Task: estimate the PBEsol result for orthorhombic Ga$_{2}$Al$_{3}$N$_{3}$As$_{2}$ (space group Imm2, no. 44).
Answer: transverse elastic wave velocity in the polycrystal 3.613 km/s and Θ$_{D}$ (elastic) 489.2 K

Q: What does PBEsol give for cubic Zr$_{4}$CO$_{3}$ (space group Pm$\bar{3}$m, no. 221)?
A: The transverse elastic wave velocity in the polycrystal is 3.758 km/s and the Θ$_{D}$ (elastic) is 547.3 K.

Q: What does HSE06 give for monoclinic Cu$_{2}$ZnSiO$_{4}$ (space group C2/m, no. 12)?
A: The transverse elastic wave velocity in the polycrystal is 3.303 km/s and the Θ$_{D}$ (elastic) is 504.9 K.

Q: What does PBEsol give for Be2CdZnTe2Se2 (space group Pmm2)?
A: The transverse elastic wave velocity in the polycrystal is 2.296 km/s and the Θ$_{D}$ (elastic) is 266.5 K.

Task: estimate the PBEsol result for monoclinic ZnHg$_{3}$S$_{2}$Se$_{2}$ (space group C2, no. 5).
Answer: transverse elastic wave velocity in the polycrystal 1.576 km/s and Θ$_{D}$ (elastic) 180.0 K

Task: estimate the HISS result for orthorhombic LaYPt$_{2}$ (space group Amm2, no. 38).
Answer: transverse elastic wave velocity in the polycrystal 1.701 km/s and Θ$_{D}$ (elastic) 198.0 K

Task: estimate the MACE-MPA-0 (machine-learned potential) result for orthorhombic Hf$_{4}$Nb$_{4}$ZnIn (space group Cmmm, no. 65).
Answer: transverse elastic wave velocity in the polycrystal 1.891 km/s and Θ$_{D}$ (elastic) 234.2 K

Task: estimate the PBEsol result for orthorhombic K$_{2}$CaCdBiSb (space group I2$_{1}$2$_{1}$2$_{1}$, no. 24).
Answer: transverse elastic wave velocity in the polycrystal 1.652 km/s and Θ$_{D}$ (elastic) 168.0 K

Q: What does PBEsol give for monoclinic Lu$_{2}$TaBiO$_{8}$ (space group C2, no. 5)?
A: The transverse elastic wave velocity in the polycrystal is 2.312 km/s and the Θ$_{D}$ (elastic) is 336.3 K.

Q: What does PBEsol give for tetragonal MoFe$_{4}$ (space group I4/m, no. 87)?
A: The transverse elastic wave velocity in the polycrystal is 3.300 km/s and the Θ$_{D}$ (elastic) is 482.8 K.

Task: estimate the PET-OMat-S (machine-learned potential) result for NbRhCo2Ni2 (space group Imm2).
Answer: transverse elastic wave velocity in the polycrystal 3.186 km/s and Θ$_{D}$ (elastic) 457.7 K

Q: What does PBEsol give for monoclinic In$_{2}$S$_{2}$Te (space group Cc, no. 9)?
A: The transverse elastic wave velocity in the polycrystal is 1.535 km/s and the Θ$_{D}$ (elastic) is 164.3 K.